## Mg3PtGa3Ge2 (P-62m)
r2SCAN results
incompressibility: 84 GPa

## C14H12O8S (P-1)
r2SCAN+rVV10 results
mean atoms-in-molecules (AIM) basin volume for C: 8.0 Å^3
mean atoms-in-molecules (AIM) basin volume for H: 5.8 Å^3
mean atoms-in-molecules (AIM) basin volume for O: 14.6 Å^3
mean atoms-in-molecules (AIM) basin volume for S: 12.9 Å^3

## Ag2ZnGa3 (Pmm2)
r2SCAN results
absorption cross section per unit volume of a small sphere in water from 400 to 700 nm: 7.2 μm²/μm³
absorption cross section per unit volume of a small sphere in water from 700 to 1350 nm: 1.6 μm²/μm³

## MnReF6 (R-3)
r2SCAN+U results
DOS effective mass m_d* of the conduction band: 13 m_e
300 K effective density of conduction-band states N_C: 1.2e+21 cm^-3
gap to the next-higher conduction band in the same spin channel: 0.01 eV
E_CBM(opposite spin) − E_CBM: 1.47 eV
m_h*: 20 m_e
m_h* (DOS): 22 m_e

## InCr(BF4)2 (C2/m)
r2SCAN+U results
mean atomic volume: 15 Å^3/atom

## Hf2ZrZn (P4mm)
r2SCAN results
incompressibility: 109 GPa

## MnNpBr6 (R-3)
r2SCAN+U+rVV10 results
DOS effective mass m_d* of the conduction band: 4.0 m_e
300 K effective density of conduction-band states N_C: 2e+20 cm^-3
gap to the next-higher conduction band in the same spin channel: 0.05 eV
E_CBM(opposite spin) − E_CBM: 0.79 eV
m_h*: 3.1 m_e
m_h* (DOS): 5.2 m_e

## post-perovskite NaCoF3
r2SCAN+U results
V_zz at the Na nucleus: 0.39 ×10²¹ V/m²
EFG asymmetry (Na): 0.05
absolute value of the nuclear quadrupole coupling constant of sodium: 0.974 MHz
position of the highest-frequency peak in the sodium NQR spectrum: 0.487 MHz
V_zz at the Co nucleus: 9.33 ×10²¹ V/m²
EFG asymmetry (Co): 0.70